Computed values

| Formula | System | Functional | Remark | Segregation energy from a substitutional site in bulk NiAl (negative if bound) [eV] |
|---|---|---|---|---|
| substitutional W on the Ni site at the Σ3 (112)[1$\bar{1}$0] symmetric tilt grain boundary of CsCl-type NiAl | substituting for Ni 1.3 Å from the boundary plane, one solute atom per 0.80 nm² | DFT-r2SCAN | not checked against measurements | -0.19 |